Computed values

Task: estimate the HSE06 on r²SCAN geometries result for an O atom (bonded to 4 Zn; 3.86 Å from the defect) at interstitial H (charge -1; as a hydroxyl; nearest metals Zn at 2.4 Å, Zn at 2.4 Å, Zn at 2.4 Å, Ga at 2.9 Å and Zn at 2.9 Å) in amorphous oxide of Ga and Zn in the atomic ratio 1:5 (remark: such values missed their lab check; a learned potential made the glass; metals trap two of the electrons, and in HSE06 such forms are almost never as stable as charge +1).
Answer: oxygen-17 quadrupolar coupling C_Q -1.68 MHz

Q: What does r2SCAN give for an O atom (bonded to 2 Ga and 1 Zn at 1.84 to 1.93 Å) in amorphous Ga-Zn oxide (Ga:Zn = 5:1) (defect-free, quenched sample 1) (remark: such values missed their lab check; a learned potential made the glass)?
A: The oxygen-17 quadrupolar coupling C_Q is 5.25 MHz and the EFG asymmetry parameter η is 0.23.

Q: What does r2SCAN give for an O atom (bonded to 2 In and 1 Zn; 2.48 Å from the defect) at an O vacancy holding two H (charge +2; as one H on metal and a hydroxyl; the missing O was bonded to 2 In and 1 Ga; nearest metals Ga at 1.8 Å, In at 2.1 Å, In at 3.0 Å, Ga at 3.7 Å and Ga at 3.7 Å) in amorphous InGaZnO₄ (remark: such values missed their lab check; a learned potential made the glass)?
A: The oxygen-17 quadrupolar coupling C_Q is 3.91 MHz and the EFG asymmetry parameter η is 0.30.

Q: What does HSE06 on r²SCAN geometries give for an O atom (bonded to 2 Ga and 1 Zn at 1.84 to 1.90 Å) in amorphous In-Ga-Zn oxide (In:Ga:Zn = 1:3:6) (defect-free, quenched sample 3) (remark: such values missed their lab check; a learned potential made the glass)?
A: The oxygen-17 quadrupolar coupling C_Q is 5.71 MHz.

Q: What does r2SCAN give for an O atom (bonded to 2 In and 1 Ga at 1.87 to 2.12 Å) in amorphous multicomponent oxide with In, Ga and Zn cations in a mole ratio of 4:1:1 (quenched structure 3, no defects) (remark: such values missed their lab check; a learned potential made the glass)?
A: The oxygen-17 quadrupolar coupling C_Q is 5.40 MHz and the EFG asymmetry parameter η is 0.44.

Task: estimate the HSE06 on r²SCAN geometries result for an O atom (bonded to 2 In and 1 Zn at 2.02 to 2.11 Å) in amorphous multicomponent oxide with In, Ga and Zn cations in a mole ratio of 2:2:1 (quenched structure 4, no defects) (remark: such values missed their lab check; a learned potential made the glass).
Answer: oxygen-17 quadrupolar coupling C_Q 5.49 MHz

Task: estimate the r²SCAN with semicore states result for an O atom (bonded to 2 In and 1 Zn at 1.91 to 2.12 Å) in amorphous In-Zn oxide (In:Zn = 2:1) (defect-free, quenched sample 1) (remark: such values missed their lab check; a learned potential made the glass).
Answer: oxygen-17 quadrupolar coupling C_Q 4.51 MHz

Q: What does HSE06 on r²SCAN geometries give for an O atom (bonded to 1 Ga and 2 Zn; 2.81 Å from the defect) at interstitial H (charge -1; as a hydroxyl; nearest metals In at 2.6 Å, In at 2.7 Å, In at 2.8 Å, In at 2.8 Å and Zn at 3.1 Å) in amorphous multicomponent oxide with In, Ga and Zn cations in a mole ratio of 4:2:3 (remark: such values missed their lab check; a learned potential made the glass; it may ionize in a larger cell; metals trap two of the electrons, and in HSE06 such forms are almost never as stable as charge +1; includes a lasting rearrangement of the glass)?
A: The oxygen-17 quadrupolar coupling C_Q is 4.64 MHz.

Task: estimate the LAK on r²SCAN geometries result for an O atom (bonded to 2 In, 1 Ga and 1 Zn; 3.26 Å from the defect) at interstitial H (charge -1; as H on metal; nearest metals Zn at 1.7 Å, In at 1.9 Å, In at 2.6 Å, Zn at 2.7 Å and In at 3.0 Å) in amorphous multicomponent oxide with In, Ga and Zn cations in a mole ratio of 2:1:1 (remark: such values missed their lab check; a learned potential made the glass; usually not the lowest form at this charge; the sign means little, as η is near 1).
Answer: oxygen-17 quadrupolar coupling C_Q 0.69 MHz

Q: What does LAK on r²SCAN geometries give for an O atom (bonded to 4 Zn; 2.92 Å from the defect) at interstitial H (charge +1; as a hydroxyl; nearest metals Zn at 2.3 Å, Zn at 2.4 Å, Zn at 2.4 Å, Zn at 2.6 Å and Zn at 2.7 Å) in amorphous In-Ga-Zn oxide (In:Ga:Zn = 1:1:4) (remark: such values missed their lab check; a learned potential made the glass; includes a lasting rearrangement of the glass)?
A: The oxygen-17 quadrupolar coupling C_Q is 3.03 MHz.

Q: What does LAK on r²SCAN geometries give for an O atom (bonded to 1 In and 2 Ga; 3.99 Å from the defect) at an O vacancy holding one H (charge -1; as H on metal; the missing O was bonded to 4 Ga; nearest metals Ga at 1.7 Å, Ga at 2.0 Å, Ga at 2.2 Å, Ga at 2.2 Å and Ga at 3.3 Å) in amorphous In-Ga oxide (In:Ga = 1:2) (remark: such values missed their lab check; a learned potential made the glass; it may ionize in a larger cell; metals trap two of the electrons, and in HSE06 such forms are almost never as stable as charge +1)?
A: The oxygen-17 quadrupolar coupling C_Q is 4.46 MHz.

Task: estimate the HSE06 on r²SCAN geometries result for an O atom (bonded to 1 In and 3 Zn; 2.80 Å from the defect) at an O vacancy holding two H (charge +2; as one H on metal and a hydroxyl; the missing O was bonded to 1 In and 3 Zn; nearest metals Zn at 1.9 Å, Zn at 2.2 Å, In at 2.3 Å, Zn at 2.8 Å and Zn at 3.1 Å) in amorphous oxide of In and Zn in the atomic ratio 1:5 (remark: such values missed their lab check; a learned potential made the glass).
Answer: oxygen-17 quadrupolar coupling C_Q 3.57 MHz

Task: estimate the r²SCAN with semicore states result for an O atom (bonded to 4 In at 2.14 to 2.30 Å) in amorphous In₂O₃ (quenched structure 3, no defects) (remark: such values missed their lab check; a learned potential made the glass).
Answer: oxygen-17 quadrupolar coupling C_Q -2.36 MHz

Q: What does LAK on r²SCAN geometries give for an O atom (bonded to 3 In; to 4 In without the defect; 3.66 Å from the defect) at an O vacancy (charge 0; the missing O was bonded to 4 In; nearest metals In at 1.7 Å, In at 2.3 Å, In at 2.6 Å, In at 2.7 Å and Ga at 3.4 Å) in amorphous multicomponent oxide with In, Ga and Zn cations in a mole ratio of 10:1:1 (remark: such values missed their lab check; a learned potential made the glass; it may ionize in a larger cell)?
A: The oxygen-17 quadrupolar coupling C_Q is -2.98 MHz.

Q: What does LAK on r²SCAN geometries give for an O atom (bonded to 1 Ga and 3 Zn; 2.86 Å from the defect) at an O vacancy (charge 0; the missing O was bonded to 2 In and 2 Zn; nearest metals Zn at 1.7 Å, In at 2.2 Å, In at 2.6 Å, Zn at 3.0 Å and Ga at 3.1 Å) in amorphous multicomponent oxide with In, Ga and Zn cations in a mole ratio of 1:1:2 (remark: such values missed their lab check; a learned potential made the glass)?
A: The oxygen-17 quadrupolar coupling C_Q is 2.26 MHz.

Q: What does HSE06 on r²SCAN geometries give for an O atom (bonded to 2 Ga and 1 Zn; 3.85 Å from the defect) at an O vacancy holding one H (charge +1; as H on metal; the missing O was bonded to 1 In, 1 Ga and 1 Zn; nearest metals Zn at 1.8 Å, In at 2.2 Å, Ga at 2.7 Å, Zn at 3.3 Å and Zn at 3.7 Å) in amorphous In-Ga-Zn oxide (In:Ga:Zn = 1:3:2) (remark: such values missed their lab check; a learned potential made the glass)?
A: The oxygen-17 quadrupolar coupling C_Q is 4.10 MHz.

Q: What does HSE06 on r²SCAN geometries give for an O atom (bonded to 3 In; 3.27 Å from the defect) at interstitial H (charge -1; as H on metal; nearest metals In at 2.0 Å, In at 2.1 Å, In at 2.3 Å, Zn at 2.8 Å and Ga at 3.4 Å) in amorphous multicomponent oxide with In, Ga and Zn cations in a mole ratio of 5:1:3 (remark: such values missed their lab check; a learned potential made the glass; usually not the lowest form at this charge)?
A: The oxygen-17 quadrupolar coupling C_Q is 5.13 MHz.

Q: What does r²SCAN with semicore states give for an O atom (bonded to 3 Ga at 1.81 to 2.05 Å) in amorphous In-Ga oxide (In:Ga = 1:1) (defect-free, quenched sample 1) (remark: such values missed their lab check; a learned potential made the glass)?
A: The oxygen-17 quadrupolar coupling C_Q is 5.01 MHz.

Task: estimate the LAK on r²SCAN geometries result for an O atom (bonded to 1 In and 3 Ga; to 1 In and 2 Ga without the defect; 2.53 Å from the defect) at an O vacancy holding one H (charge -1; as H on metal; the missing O was bonded to 3 Ga; nearest metals Ga at 2.1 Å, Ga at 2.2 Å, Ga at 2.3 Å, Ga at 3.1 Å and Ga at 3.7 Å) in amorphous In-Ga oxide (In:Ga = 1:5) (remark: such values missed their lab check; a learned potential made the glass; metals trap two of the electrons, and in HSE06 such forms are almost never as stable as charge +1; includes a lasting rearrangement of the glass).
Answer: oxygen-17 quadrupolar coupling C_Q 3.99 MHz

Task: estimate the LAK on r²SCAN geometries result for an O atom (bonded to 2 In, 1 Ga and 1 Zn at 1.86 to 2.35 Å) in amorphous In-Ga-Zn oxide (In:Ga:Zn = 2:1:3) (defect-free, quenched sample 1) (remark: such values missed their lab check; a learned potential made the glass).
Answer: oxygen-17 quadrupolar coupling C_Q -3.14 MHz

Q: What does r2SCAN give for an O atom (bonded to 3 Ga; 3.09 Å from the defect) at interstitial H (charge -1; as H on metal; nearest metals Ga at 1.8 Å, In at 2.0 Å, Ga at 2.8 Å, Ga at 3.0 Å and Ga at 3.2 Å) in amorphous multicomponent oxide with In, Ga and Zn cations in a mole ratio of 2:3:1 (remark: such values missed their lab check; a learned potential made the glass; usually not the lowest form at this charge)?
A: The oxygen-17 quadrupolar coupling C_Q is 5.41 MHz and the EFG asymmetry parameter η is 0.49.

Task: estimate the LAK on r²SCAN geometries result for an O atom (bonded to 4 In; 2.27 Å from the defect) at interstitial H (charge -1; as a hydroxyl; nearest metals Zn at 2.2 Å, Zn at 2.4 Å, In at 2.6 Å, In at 2.6 Å and In at 2.7 Å) in amorphous In-Zn oxide (In:Zn = 1:1) (remark: such values missed their lab check; a learned potential made the glass; metals trap two of the electrons, and in HSE06 such forms are almost never as stable as charge +1; includes a lasting rearrangement of the glass).
Answer: oxygen-17 quadrupolar coupling C_Q -2.04 MHz

Task: estimate the r2SCAN result for an O atom (bonded to 2 In and 1 Zn at 1.93 to 2.13 Å) in amorphous multicomponent oxide with In, Ga and Zn cations in a mole ratio of 5:1:6 (quenched structure 4, no defects) (remark: such values missed their lab check; a learned potential made the glass).
Answer: oxygen-17 quadrupolar coupling C_Q 4.37 MHz and EFG asymmetry parameter η 0.36

Q: What does LAK on r²SCAN geometries give for an O atom (bonded to 2 Ga and 1 Zn; 3.40 Å from the defect) at interstitial H (charge -1; as H on metal; nearest metals Zn at 1.8 Å, In at 1.9 Å, In at 2.8 Å, Zn at 3.1 Å and Ga at 3.3 Å) in amorphous multicomponent oxide with In, Ga and Zn cations in a mole ratio of 3:1:2 (remark: such values missed their lab check; a learned potential made the glass; usually not the lowest form at this charge)?
A: The oxygen-17 quadrupolar coupling C_Q is 4.94 MHz.

Task: estimate the r2SCAN result for an O atom (bonded to 3 Ga; 1.67 Å from the defect) at interstitial H (charge -1; as a hydroxyl; nearest metals Ga at 2.4 Å, Ga at 2.7 Å, Ga at 2.8 Å, Ga at 2.9 Å and Ga at 3.1 Å) in amorphous Ga₂O₃ (remark: such values missed their lab check; a learned potential made the glass; metals trap two of the electrons, and in HSE06 such forms are almost never as stable as charge +1).
Answer: oxygen-17 quadrupolar coupling C_Q 4.58 MHz and EFG asymmetry parameter η 0.72

Q: What does HSE06 on r²SCAN geometries give for an O atom (bonded to 2 In and 1 Ga; 3.38 Å from the defect) at an O vacancy holding one H (charge +1; as H on metal; the missing O was bonded to 2 In and 1 Ga; nearest metals Ga at 1.8 Å, In at 2.6 Å, In at 2.6 Å, Ga at 2.9 Å and In at 3.6 Å) in amorphous oxide of In and Ga in the atomic ratio 3:1 (remark: such values missed their lab check; a learned potential made the glass)?
A: The oxygen-17 quadrupolar coupling C_Q is 5.48 MHz.

Task: estimate the LAK on r²SCAN geometries result for an O atom (bonded to 3 In and 1 Ga at 1.87 to 2.51 Å) in amorphous multicomponent oxide with In, Ga and Zn cations in a mole ratio of 3:1:1 (quenched structure 2, no defects) (remark: such values missed their lab check; a learned potential made the glass).
Answer: oxygen-17 quadrupolar coupling C_Q 3.07 MHz

Q: What does r2SCAN give for an O atom (bonded to 4 Zn at 1.94 to 1.98 Å) in amorphous In-Zn oxide (In:Zn = 1:3) (defect-free, quenched sample 1) (remark: such values missed their lab check; a learned potential made the glass)?
A: The oxygen-17 quadrupolar coupling C_Q is 3.02 MHz and the EFG asymmetry parameter η is 0.48.

Q: What does HSE06 on r²SCAN geometries give for an O atom (bonded to 2 In, 1 Ga and 1 Zn; 3.20 Å from the defect) at interstitial H (charge +1; as a hydroxyl; nearest metals Ga at 2.4 Å, Zn at 2.5 Å, Ga at 3.1 Å, In at 3.2 Å and Zn at 3.7 Å) in amorphous In-Ga-Zn oxide (In:Ga:Zn = 3:2:1) (remark: such values missed their lab check; a learned potential made the glass)?
A: The oxygen-17 quadrupolar coupling C_Q is 4.25 MHz.